DFT results

LDA predicts that a (010)-oriented surface of Pt3 Se4 Te2 (C2/m, no. 12) (film thickness 7.7 Å) has a work function of 5.12 eV.
GGA-PBE predicts that a (11-20)-oriented surface of N2 Nb1 Ta1 (P-6m2, no. 187) (film thickness 7.4 Å) has a work function of 4.08 eV.
r²SCAN predicts that an isolated sheet of Cu2 S1 Te1 (P4mm, no. 99) (4-layer slab) (remark: doubtful) has a work function of 5.01 eV.
GGA-PBEsol predicts that a (010)-oriented surface of Pt3 S2 Se4 (C2/m, no. 12) (film thickness 22.2 Å) has a work function of 5.14 eV.
GGA-PBEsol gives a (010)-oriented surface of Cd1 Cu2 O4 Sn1 (C2/m, no. 12) (film thickness 8.1 Å) a work function of 4.79 eV.
GGA-PBEsol predicts that a (11-20)-oriented surface of As2 Be1 Ge1 (P3m1, no. 156) (film thickness 5.7 Å) has a work function of 5.33 eV.
GGA-PBEsol gives a (110)-oriented surface of rock-salt CdO (film thickness 10.1 Å) a work function of 5.02 eV.
RPBE gives a (110)-oriented surface of C1 N1 Zr2 (P4/mmm, no. 123) (film thickness 7.0 Å) a work function of 2.72 eV.
GGA-PBE gives a (10-10)-oriented surface of C2 Ta1 Ti1 (R-3m, no. 166) (film thickness 5.4 Å) a work function of 4.20 eV.
GGA-PBE gives a slab cut parallel to the (0001) plane of Ti (roughly 9 Å in thickness, outermost Ti sites occupied by Ag) a work function of 3.83 eV.
GGA-PBE predicts that a (100)-oriented surface of Cr1 Pt4 V1 (C2/m, no. 12) (film thickness 4.2 Å) (remark: not the ground state) has a work function of 5.35 eV.
GGA-PBEsol gives a (100)-oriented surface of Nb1 Si2 Ti1 (Immm, no. 71) (film thickness 3.6 Å) a work function of 3.68 eV.
RPBE predicts that an isolated sheet of Bi1 Sb1 Se8 Ta2 has a work function of 5.30 eV.
GGA-PBE predicts that a (11-20)-oriented surface of N2 Nb1 Zr1 (P-6m2, no. 187) (film thickness 9.2 Å) has a work function of 3.79 eV.
GGA-PBE predicts that a (001) film of Cr (about 10 Å thick) (remark: doubtful) has a work function of 4.05 eV.
GGA-PBE gives a (010)-oriented surface of Ge1 Si3 W2 (Amm2, no. 38) (film thickness 6.9 Å) a work function of 4.36 eV.